Calculated properties

We ran PBEsol+DMFT on CoPtNi2 (P4/mmm) and found that its highest long-lived on-site d-electron moment in the paramagnetic (PM) phase is 1.485 μB, its largest equal-time local magnetic moment of any d shell is 1.850 μB and its mass enhancement factor is 2.971.
When ZrMnAu4 (C2/m) is calculated with PBEsol+DMFT, the highest long-lived on-site d-electron moment in the paramagnetic (PM) phase is 3.946 μB and the largest equal-time local magnetic moment of any d shell is 4.026 μB.
We ran PBEsol+DMFT on Co4Pt (Immm) (on the lattice of Co4Ni) and found that its highest long-lived on-site d-electron moment in the paramagnetic (PM) phase is 0.650 μB, its largest equal-time local magnetic moment of any d shell is 1.581 μB and its mass enhancement factor is 1.943.
When D022 VPd3 (-2% biaxial strain in the (001) plane) is calculated with PBEsol+DMFT, the highest long-lived on-site d-electron moment in the paramagnetic (PM) phase is 0.961 μB, the largest equal-time local magnetic moment of any d shell is 2.176 μB and the mass enhancement factor is 1.715.
When TaFeNiAl (F-43m) (on the lattice of TaFeIrAl) is calculated with PBEsol+DMFT, the highest long-lived on-site d-electron moment in the paramagnetic (PM) phase is 0.928 μB, the largest equal-time local magnetic moment of any d shell is 1.880 μB and the mass enhancement factor is 2.059.
When K2TiWN4 (I-4) is calculated with PBEsol+DMFT, the highest long-lived on-site d-electron moment in the paramagnetic (PM) phase is 0.000 μB and the largest equal-time local magnetic moment of any d shell is 1.353 μB.
When FePtNi10 (C2/m) is calculated with PBEsol+DMFT, the highest long-lived on-site d-electron moment in the paramagnetic (PM) phase is 2.767 μB and the largest equal-time local magnetic moment of any d shell is 2.932 μB.
We ran PBEsol+DMFT on InNi2Si2 (I4/mmm) and found that its highest long-lived on-site d-electron moment in the paramagnetic (PM) phase is 0.041 μB, its largest equal-time local magnetic moment of any d shell is 0.979 μB and its mass enhancement factor is 1.131.
When L21 CrCo2Al (+2% biaxial strain in the (001) plane) is calculated with PBEsol+DMFT, the highest long-lived on-site d-electron moment in the paramagnetic (PM) phase is 2.321 μB and the largest equal-time local magnetic moment of any d shell is 2.897 μB.
When Rb2MnI4 (I4/mmm) is calculated with PBEsol+DMFT, the highest long-lived on-site d-electron moment in the paramagnetic (PM) phase is 4.860 μB and the largest equal-time local magnetic moment of any d shell is 4.874 μB.
We ran PBEsol+DMFT on LaNiGe2Sn (I4mm) and found that its highest long-lived on-site d-electron moment in the paramagnetic (PM) phase is 0.022 μB, its largest equal-time local magnetic moment of any d shell is 0.972 μB and its mass enhancement factor is 1.051.
When ZnNbF6 (P312) is calculated with PBEsol+DMFT, the highest long-lived on-site d-electron moment in the paramagnetic (PM) phase is 0.933 μB and the largest equal-time local magnetic moment of any d shell is 1.327 μB.
We ran PBEsol+DMFT on Fe2Pt3Mn (C2/m) (remark: not the ground state) and found that its highest long-lived on-site d-electron moment in the paramagnetic (PM) phase is 3.872 μB and its largest equal-time local magnetic moment of any d shell is 3.988 μB.
When V2O (P-3m1) is calculated with PBEsol+DMFT, the highest long-lived on-site d-electron moment in the paramagnetic (PM) phase is 0.291 μB, the largest equal-time local magnetic moment of any d shell is 1.866 μB and the mass enhancement factor is 1.485.
When VW3 (P4/mmm) is calculated with PBEsol+DMFT, the highest long-lived on-site d-electron moment in the paramagnetic (PM) phase is 0.069 μB, the largest equal-time local magnetic moment of any d shell is 1.782 μB and the mass enhancement factor is 1.070.
We ran PBEsol+DMFT on infinite-layer CaCuO2 (+1% uniaxial strain along [100]) and found that its highest long-lived on-site d-electron moment in the paramagnetic (PM) phase is 0.242 μB, its largest equal-time local magnetic moment of any d shell is 0.794 μB and its mass enhancement factor is 2.107.